Calculated properties

DFT-HSE06 predicts that Ba1 Mg2 Sb2 in P-3m1 has a computed smallest valence-to-conduction band separation at the same k-point of 2.13 eV, a density of 4.40 g/cm^3 and a decomposition energy (negative if stable) of -124 meV/atom. Experiment gives Ba1 Mg2 Sb2 (P-3m1) a density of 4.47 g/cm³ (Al2CaSi2 type, X-ray density).
DFT-PBE predicts that Mg3 O6 Te1 in R3 has a volume of 11.0 A^3/atom.
r2SCAN+rVV10 gives Cs1 S3 Ta1 in P63/mmc an enthalpy of formation of -1.34 eV/atom.
DFT-PBE gives CdCrF6 in R-3 a largest atom-resolved magnetic moment of 1.59 μ_B, a μ0M of 0.20 T and an energy change from FM to the most stable non-FM ordering of 2 meV per magnetic atom.